{"formula": "SnGa₂In₂O₈", "sg": "C2/m", "xc": "MACE-MPA-0 (machine-learned potential)", "remark": "doubtful: it relaxed to a cell whose proportions differ from the given one's by over 8%; without LO-TO splitting", "ω_max(Γ) [cm^-1]": 656}
{"formula": "NiFe2TiO6", "sg": "R3", "xc": "rigid-ion Morse (force field)", "remark": "without LO-TO splitting", "ω_max(Γ) [cm^-1]": 834}
{"formula": "Ni₄Pd₄Si₃Ge", "sg": "I4mm", "xc": "PET-OMat-S (machine-learned potential)", "remark": "without LO-TO splitting", "ω_max(Γ) [cm^-1]": 408}
{"formula": "NbVO₅", "sg": "P4/nmm", "xc": "SevenNet-0+D3(BJ) (machine-learned potential)", "remark": "doubtful: it relaxed to a cell whose proportions differ from the given one's by over 8%; without LO-TO splitting", "ω_max(Γ) [cm^-1]": 878}
{"formula": "Bi₂Cd₂RbCs", "sg": "P4mm", "xc": "GGA-PBEsol", "remark": "without LO-TO splitting", "ω_max(Γ) [cm^-1]": 123}
{"formula": "In₂Co₂Pd₃", "sg": "C2/m", "xc": "PET-OMat-S (machine-learned potential)", "remark": "without LO-TO splitting", "ω_max(Γ) [cm^-1]": 221}
{"formula": "MoTa₂Ti", "sg": "F4̄3m", "xc": "PET-OMat-S (machine-learned potential)", "remark": "without LO-TO splitting", "ω_max(Γ) [cm^-1]": 213}
{"formula": "VGaS₄", "sg": "Pnc2", "xc": "GGA-PBEsol", "remark": "without LO-TO splitting", "ω_max(Γ) [cm^-1]": 388}